Within PBEsol, Mg$_2$SiS$_4$ (P-3m1) is found to have a calculated smallest direct gap of 2.223 eV.

C$_{18}$H$_4$Cl$_4$N$_4$S$_4$ (P-1) (at 2 gigapascals) was studied in HSE06+D3, where its calculated smallest direct gap equals 1.930 eV.